First-principles data

## Ru in P63/mmc, cleavage through a sheet of V on Ru sites in the (0001) plane, 3.95 V per nm² or 1 per 4 primitive cells of the plane, neutral cell, cut between atomic planes 2.13 Å apart
PBEsol on rescaled r²SCAN geometries results
remark: the same calculation in r2SCAN missed its lab check; may be of another magnetic state
change in the relaxed work of separation per V atom (its segregation energy from the crystal to the new surface, negative if it embrittles): 0.04 eV
relative change in the relaxed work of separation (from the pure crystal's): 0.4 %

## amorphous InZnO_x (In/Zn = 1/1), Zn atom (bonded to 4 O; 3.16 Å from the defect) at an O vacancy with one H 3.6 Å away (charge -1; as H on metal; the missing O was bonded to 1 In and 3 Zn; the metals nearest to the vacant site are In at 2.0 Å, Zn at 2.1 Å, In at 2.4 Å, In at 2.6 Å and Zn at 3.1 Å)
r²SCAN results
remark: such values missed their lab check; a learned potential made the glass; it may ionize in a larger cell; metals trap two of the electrons, and in HSE06 such forms are almost never as stable as charge +1
quadrupole coupling C_Q of ⁶⁷Zn: 17.3 MHz
field-gradient asymmetry η: 0.57

## dissociation of [Ce(C₂H₆O₇P₂)(H₂O)₇]²⁺ into [Ce(C₂H₆O₇P₂)(OH)(H₂O)₅]⁺, H₂O and H⁺ in water, ligand, in any protonation state: 1-hydroxyethane-1,1-diphosphonate
r²SCAN-D4/SMD//B3LYP-D4 with no outer waters and a literature proton hydration energy results
remark: the same calculation in ωB97M-V/SMD missed its lab check; the method's mean absolute error on like measurements is 4.0 log units
pKa at 25 °C: -2.6

## amorphous In-Ga oxide (In:Ga = 1:5), O atom (bonded to 1 In and 2 Ga; 3.53 Å from the defect) at an O vacancy (charge 0; the missing O was bonded to 1 In and 2 Ga; nearest metals Ga at 1.5 Å, In at 1.8 Å, Ga at 2.3 Å, Ga at 3.2 Å and Ga at 3.4 Å)
r²SCAN results
remark: such values missed their lab check; a learned potential made the glass
quadrupole coupling C_Q of ¹⁷O: 5.65 MHz
field-gradient asymmetry η: 0.49

## polar orthorhombic (Pca21) ZrO2 with uncompensated vacancies on 3.12% of the O sites, clamped to the polar phase's (001) plane at +2% biaxial strain, in its own lowest orientation, Zr32O62 cell
r²SCAN+rVV10 results
volume per cation site: 34.64 Å³
mean in-plane stress (positive if tensile): 6.7 GPa

## α-beryllium oxide, boron at the beryllium position, total magnetic moment 1 μB for q = -2 and 0 μB for q = -3, metastable configuration at q = -3
r²SCAN results
remark: it has rearranged away from the named sites; one charge is never the lowest (negative U); such values missed their lab check
emission width at 0 K (hole capture at charge -3): 0.83 eV

## zinc blende ZnS, aluminum in an interstitial position
DD-RSH-CAM results
remark: the guest may have taken a host atom's site; this charge state isn't settled
distance from the Al atom to its nearest neighbour, S (charge +3): 2.21 Å
distance from the Al atom to its nearest neighbour, S (charge +1): 2.35 Å

## (101) surface of α-cristobalite SiO₂ with 4.9 Q³ silanols/nm², band of the O-H stretch of hydrogen-bonded OH bonded to Hf and Si (one mode per cell) at the reacting site before the step O-HfI3* + H2O → O-HfI2(OH)* + HI (earlier: HfI4 binds at O-H and loses I as HI), computational cell 1.6 nm² in area
rev-vdW-DF2 results
remark: not checked against measurements
infrared intensity (per cell, field normal to the surface): 1.1 km/mol

## 2H-tungsten diselenide, defect pair of a vacancy on the tungsten sublattice and oxygen at the selenium position, 2H polytype, lattice fixed to experiment, defect charge -1, point group Cs
PBEsol results
remark: the ground state's spin is unsure
mean distance from O to 2 W neighbours (for the defect's O): 1.950 Å

## 3C-SiC in F-43m, Mn on Si's site, 3C polytype, charge 0, spin 3/2, about Cs symmetry, nucleus: Mn with 4 C at 1.97 to 1.99 Å, part of the defect and with the most spin
r²SCAN on HSE06 geometries results
net spin on the atom (in its Voronoi cell): 3.006 electrons

## wet etching of the Si-B bond of SiH₂(OH)-BH₃⁻ by NH₂O⁻ (cluster model of B-doped silicon), extra explicit H2O: 3, etchant: 1 mol/L, pathway: direct, no adduct
r²SCAN-D4/SMD//B3LYP-D4 results
remark: this method missed its lab check; continuum solvation is poor at so high a charge
Gibbs energy barrier at 25 °C (largest rise from the reactants or any minimum reached first): 100.1 kJ/mol
log10 of the Eyring rate per bond in s⁻¹ (25 °C, 1 mol/L of etchant): -4.7

## wurtzite AlN in P63mc, Sc on Al's site next to a vacancy of Al, charge 0, spin 3/2, about Cs symmetry, nucleus: Sc with 4 N at 2.00 to 2.11 Å, part of the defect, 4.44 Å from the atom with the most spin
HSE06 results
remark: transition-metal guests' couplings missed their lab check
principal ⁴⁵Sc hyperfine value (smallest in size): -1.89 MHz
principal ⁴⁵Sc hyperfine value (middle in size): -4.70 MHz
principal ⁴⁵Sc hyperfine value (largest in size): -4.83 MHz
core-polarization part of the isotropic ⁴⁵Sc hyperfine coupling: 0.36 MHz

## transition state for the gas-phase protolysis reaction VOCl₃ + HCOOH → VO(HCOO)Cl₂ + HCl, on the S = 0 spin surface
ωB97X-D3(BJ) results
H-Cl distance (forming bond): 1.36 Å
H-Cl Mayer bond order (forming bond): 0.79

## hafnium nitride in Fm3̄m, germanium diffusing by the vacancy mechanism, N-site substitutional–vacancy pair, vacancy also on the N site
r²SCAN results
remark: not checked against measurements
solute-vacancy binding energy (positive if they attract): 0.21 eV

## bond scission in CoH(PF₃)₄* giving CoH(PF₃)₃* and PF₃* on the Si-terminated (111) facet of CoSi₂ bearing 16.1 Si adatoms per nm², slab area 1.49 × 10⁻¹⁴ cm² per cell
r²SCAN+rVV10//rev-vdW-DF2 results
remark: the same calculation in rev-vdW-DF2 missed its lab check on clean surfaces' barriers; the barrier may be too high, as the path starts above the reactants' lowest state; the saddle is mainly another motion than the bond's breaking
activation barrier from the adsorbed reactant: 0.83 eV
energy of the transition state relative to the gas-phase reactant: 0.27 eV
energy of the transition state less that on the clean surface, both relative to the gas: -1.02 eV

## zinc-blende GaP in F-43m, Ru on Ga's site, charge +1, no free-carrier scattering, 1e20 defects/cm³
r²SCAN + T-matrix and Boltzmann transport results
remark: this method missed its lab check on dopants that give free carriers; the defect's scattering is probably a little low
lattice thermal conductivity at 300 K (free paths limited by boundaries to 20 nm): 7.16 W/(m K)
lattice thermal conductivity at 300 K (free paths limited by boundaries to 100 nm): 18.4 W/(m K)
lattice thermal conductivity at 300 K (free paths limited by boundaries to 1000 nm): 45.7 W/(m K)

## pristine In₀.₅Ga₀.₅As(110), C atom (bonded to 3 H and C; one of 2 alike) of intact adsorbed acetylacetone (enol), coverage = 0.69/nm2
HSE06 ΔSCF on r²SCAN+rVV10 geometries results
remark: its lab check passed, but had no case like this; the alloy is an ordered stand-in; less sure, as electrons probably drifted into a level that the hole pulls down
core-level C 1s binding energy (from the vacuum level of the adsorbate-free surface, calibrated to one measured line): 290.43 eV

## non-crystalline In–Ga–Zn oxide with [In]:[Ga]:[Zn] = 2:3:1, O atom (bonded to 2 Ga and 2 Zn; 2.64 Å from the defect) at an O vacancy holding one H (charge -1; as H on metal; the missing O was bonded to 1 In and 2 Ga; nearest metals In at 1.8 Å, Ga at 1.8 Å, Ga at 2.4 Å, Zn at 2.8 Å and In at 2.9 Å)
r²SCAN results
remark: not checked against measurements; a learned potential made the glass; metals trap two of the electrons, and in HSE06 such forms are almost never as stable as charge +1; without the cell's charged background, about 0.2 eV higher per unit of positive charge; with the core hole its sign may differ
initial-state O 1s binding-energy shift (relative to its element's mean in the defect-free film): 0.42 eV
initial-state O 1s binding-energy shift (relative to the same atom without the defect): -0.13 eV

## a free-standing (001) film of 6 cation layers cut from tetragonal (P42/nmc) Hf0.5Zr0.5O2, indexed on a 3.6 × 3.6 × 5.2 Å cell, Hf and Zr in alternate planes, with 1 × (3 O replaced by 2 N) on each face per 26 Å² cell
PBEsol on r²SCAN+rVV10 geometries results
remark: not checked against measurements; the film left that phase as it relaxed, and what it became depends on the search; the bare film is only metastable
energy change from the bare film (per 3 O replaced by 2 N, taking up NH3 and giving off H2O, negative if favorable): 4.671 eV

## ordered AlSb₀.₇₅As₀.₂₅ in P4̄3m, silicon in an interstitial position, atomically ordered alloy
DD-RSH-CAM results
remark: a lower state may be missing; a charge may not be stable; a further charge may be stable; this method missed its lab check
lowest stable charge: -2 e

## hydroxylated α-Al2O3(0001), with 15.3 bridging OH per nm², reaction O-H* + O-AlMe2* → (O)2AlMe* + CH4 (later ligand exchange; following O-H* + AlMe3 → O-AlMe2* + CH4; the grafted Al is bonded to one O and one OH of the surface), 1.37 nm² cell
rev-vdW-DF2//r²SCAN+rVV10 results
remark: not checked against measurements
reaction energy (to the separated products, at the best site found): -1.57 eV

## Cu-for-Al substitution at the coincidence-site-lattice interface of IrAl(110) with O-terminated α-quartz SiO₂(0001), solute on the most compressed Al site, one per 1.27 nm², 10:6 cell match, 0° rotation, SiO₂ strain 1.4% and -0.6%
r²SCAN results
remark: not checked against measurements; an idealized interface, with no sites tried inside the SiO2; the partner has distorted; the host has moments that may be an artifact
segregation energy from a substitutional site in bulk IrAl (negative if bound): 2.82 eV

## equilibrium [Cd(C₃H₃O₄)(H₂O)₅]⁺ + H₂O ⇌ [Cd(C₃H₂O₄)(H₂O)₆] + H⁺ in aqueous solution, ligand, in any protonation state: malonate
r²SCAN-D4/SMD//B3LYP-D4 with no outer waters and a literature proton hydration energy results
remark: the same calculation in ωB97M-V/SMD missed its lab check; the method's mean absolute error on like measurements is 4.0 log units
pKa at 25 °C: 6.9

## cristobalite-like germanium diselenide in I4̄2d, nitrogen in an interstitial position
r²SCAN+rVV10 with HSE06 band edges results
remark: a lower state may be missing
transition level above valence band (+1/0): 0.84 eV
transition level below conduction band (+1/0): 1.54 eV
transition level above valence band (0/-1): 1.35 eV
transition level below conduction band (0/-1): 1.03 eV

## amorphous GaZnO_x (Ga/Zn = 5/1), O atom (bonded to 3 Ga; 2.89 Å from the defect) at interstitial H (charge +1; as a hydroxyl; nearest metals Ga at 2.4 Å, Ga at 2.4 Å, Ga at 2.8 Å, Zn at 2.9 Å and Ga at 3.0 Å)
r²SCAN results
remark: not checked against measurements; a learned potential made the glass; without the cell's charged background, about 0.2 eV higher per unit of positive charge; with the core hole its sign may differ
initial-state O 1s binding-energy shift (relative to its element's mean in the defect-free film): 0.41 eV
initial-state O 1s binding-energy shift (relative to the same atom without the defect): 0.08 eV

## diamond(100)-(2×1), with one H on each dimer atom, after replacing 11.9 H per nm² by F, removal of one surface atom as CF4(g), periodic surface cell, 1.01 nm² in area
HSE06//r²SCAN+rVV10 results
remark: not checked against measurements; an upper bound
removal energy (at the easiest site found, with any ligands taken from the surface): 7.06 eV

## clean β-Si₃N₄(101̄0) surface, Si atom (in Cl2Si; bonded to 2 Cl, and to 2 N of the surface) of reacted SiCl4 (split into Cl2Si (on N) and 2 × Cl (on Si)), coverage = 0.76/nm2
HSE06 ΔSCF on r²SCAN+rVV10 geometries results
remark: not checked against measurements; other products may be lower
core-level Si 2p3/2 binding-energy shift (relative to Si bonded to 4 Cl in gaseous SiCl4): -1.69 eV

## silicon (001) (clean, 2x1 reconstruction), band of the Ge-H stretch of GeH2 bonded to C and Si (the higher in wavenumber of 2 such; one mode per cell) at the reacting site after the step GeH3CH3(g) → GeH2CH3* + H* (at the two atoms of one dimer (bare Si and bare Si)), computational cell 2.4 nm² in area
r²SCAN+rVV10 results
remark: the product may have lower forms
mean length of the stretching bonds: 1.531 Å
Cartesian force constant between the bond's two atoms (along the bond): 15.5 eV/Å²

## m-zirconia, chlorine at the oxygen position, charge +3, on the O site with 3 Zr at 2.05 to 2.16 Å, atom: Cl with 2 O at 1.80 to 2.10 Å and 5 Zr at 2.50 to 3.30 Å, part of the defect
PBEsol ΔSCF on r²SCAN geometries results
remark: such values missed their lab check, which had only other elements; metastable, as the same atoms form a lower defect
core-level Cl 2p binding-energy shift (relative to Cl on O's site at charge +1): 2.09 eV

## gaseous Pt(O2CH)2, name: bis(formato)platinum
G0W0@ωB97X-D3(BJ)//ωB97X-D3(BJ) results
remark: not checked against measurements
binding energy of occupied level 7 (counted from the highest, with levels of like energy grouped): 12.7 eV
binding energy of occupied level 8 (counted from the highest, with levels of like energy grouped): 13.3 eV
binding energy of occupied level 9 (counted from the highest, with levels of like energy grouped): 14.4 eV
binding energy of occupied level 10 (counted from the highest, with levels of like energy grouped): 16.1 eV
binding energy of occupied level 11 (counted from the highest, with levels of like energy grouped): 16.4 eV
binding energy of occupied level 12 (counted from the highest, with levels of like energy grouped): 16.9 eV

## nickel disilicide in Fm3̄m, beryllium at the nickel position
RPBE on r²SCAN geometries results
remark: not checked against measurements
solution energy (against bulk Be and bulk Ni): 1.94 eV

## amorphous InGaZnO4 with 6.9 OH per nm², band of the symmetric Si-Cl stretch of Cl bonded to Si (the 2nd highest in wavenumber of 3 such; one mode per cell) at the reacting site after the step O-H* + Si2Cl6 → O-Si(SiCl3)Cl2* + HCl (SiCl3 = trichlorosilyl), 1.2 nm² cell
r²SCAN+rVV10 results
remark: not checked against measurements; one small patch, and a learned potential made the glass; the product may have lower forms
infrared intensity (per cell, field normal to the surface): 15 km/mol